DFT results

Within transition-state theory on r2SCAN+rVV10 (no better than guessing on published processes), the initial uptake of tricarbonyl(trimethylenemethane)ruthenium after the inhibitor N,N-dimethylaniline (100 Pa; a full layer wherever it stays) on bare TiN(100) versus amorphous SiO2 with 4.1 OH per nm² (precursor at 10 Pa) (remark: this method missed its lab check on sticking probabilities; first steps on ideal surfaces, not a film's selectivity; one patch of a glass that a learned potential made; the reference surface relaxed to a lower form; the slab has a lower form; this approach missed its lab check on selectivity) is found to have a log10 of the uptake rate ratio, TiN(100) versus SiO2, 150 °C of 7.2.